Simulation summary

Crystal  Symmetry  Functional  Remark  Mixing enthalpy with respect to Cm SiGe and Cm SiSn [meV atom⁻¹]
Si<sub>6</sub>Sn<sub>5</sub>Ge  #8  r2SCAN  doubtful: it includes the strain energy of another functional's geometry  -7.924